Q: What does DFT-LDA give for indium(I) selenide(0001) surface (space group #164) (thickness t = 11.1 Å)?
A: The electron work function is 3.7 eV.